Calculated properties

CdMgZn3S2Te3 (Cm) by DFT (PBEsol) -> bulk modulus 53 GPa
HfZr2N (C2), -1% uniaxial strain along [100] by DFT (r2SCAN) -> lattice constant a 5.553 Å, lattice constant b 9.832 Å, lattice constant c 5.254 Å, density 8.682 g/cm³, mean distance to the nearest neighbour 2.245 Å, shortest distance from Hf to its first shell of neighbours 2.227 Å